DFT results

Calculations on Ge-doped GaAs (2×10¹³ cm⁻³) under +0.52% strain with effective-mass theory with HSE06 parameters and dopant level, in ionisation statistics yield a T_freeze-out of 37.1 K.